| Compound | Symmetry | Functional | Remark | net magnetic moment μ [μB per atom] |
|---|---|---|---|---|
| Zn2Ca2KC6Cl | P3m1, trigonal | r2SCAN+rVV10 | - | 0.00 |
| indium(I) selenide | P-3m1, trigonal | r2SCAN+D4 | - | 0.00 |
| ordered Mg0.5Hg0.5Te | R-3m, rhombohedral | r2SCAN+rVV10 | - | 0.00 |
| silver tetrachlorogallate | P-42c, tetragonal | r2SCAN+rVV10 | - | 0.00 |
| Zr8GeSi7 | Pm | r2SCAN meta-GGA | - | 0.00 |
| ScInB | P-3m1 | r2SCAN+rVV10 | - | 0.12 |
| Pt5Li14B10C10 | P3m1, trigonal | r2SCAN+D4 | - | 0.01 |
| Fe4GeAs3Te4 | P1, triclinic | r2SCAN meta-GGA | - | 0.08 |
| TaRb3Se4 | Pmn2_1, orthorhombic | r2SCAN+rVV10 | - | 0.00 |
| Hf2LaKTe2O12 | P-3, trigonal | r2SCAN meta-GGA | - | 0.00 |
| Ta9N4 | R-3m, rhombohedral | r2SCAN meta-GGA | - | 0.00 |
| Al5Ir3Re | Cmmm, orthorhombic | r2SCAN meta-GGA | - | 0.00 |
| Ag12Mo4O17 | P2/m | r2SCAN meta-GGA | - | 0.00 |
| ordered LaGa0.5Al0.5O3 | R-3, rhombohedral | HSEsol | - | 0.00 |
| Cu7Mg6 | R-3m, rhombohedral | r2SCAN meta-GGA | - | 0.00 |
| Si2O3Se | C2 | r2SCAN+rVV10 | - | 0.00 |
| Sn16Al31CuTe16 | P2, monoclinic | HSEsol | - | 0.00 |
| ZnCaBa | Cmcm, orthorhombic | r2SCAN meta-GGA | - | 0.00 |
| eulytite-type bismuth germanate | - | r2SCAN+rVV10 | - | 0.00 |
| NaSmS2 | R-3m | r2SCAN+rVV10 | 4f moments left out | 0.00 |
| Mg16Ca7LiF48 | P1, triclinic | r2SCAN0 | the magnetic order is undecided | 0.01 |
| Pd2CaO5 | Cmcm, orthorhombic | r2SCAN meta-GGA | - | 0.00 |
| SnCaK2O4 | P2/c, monoclinic | HSE06 hybrid DFT | - | 0.00 |
| Hf6RbSi6Sb4Te2 | I4/mmm, tetragonal | r2SCAN+rVV10 | - | 0.00 |
| AgLi2KP2O7 | C222_1, orthorhombic | r2SCAN+rVV10 | - | 0.00 |
| Zr5CN4 | P6_3/mmc, hexagonal | r2SCAN meta-GGA | - | 0.00 |
| LuLa2LiSi2O8F2 | P-1, triclinic | r2SCAN meta-GGA | - | 0.00 |
| Y2OsPtAl2 | Pmc21 | r2SCAN meta-GGA | - | 0.00 |
| W2Pr3Li3O12 garnet | - | r2SCAN meta-GGA | 4f moments left out | 0.00 |
| Hf4AsN4Te | Cmmm | r2SCAN meta-GGA | - | 0.00 |
| MgZr8Al2Pb3SnN4 | P3m1 | r2SCAN meta-GGA | - | 0.00 |
| ordered Ta0.5Nb1.5CoSi2 | Pmm2, orthorhombic | r2SCAN meta-GGA | the magnetic order is undecided | 0.05 |